Calculated properties

BiPd₂ in Cmcm, no. 63 by DFT (r2SCAN) -> interband ε2 (3 eV) 12, interband ε2 (5 eV) 7.2
Ni₂TiY in P4/mmm, no. 123 by DFT (r2SCAN) -> interband ε2 (0.5 eV) 59, interband ε2 (0.75 eV) 30, interband ε2 (1 eV) 26, interband ε2 (1.25 eV) 25, interband ε2 (1.5 eV) 22, interband ε2 (2 eV) 18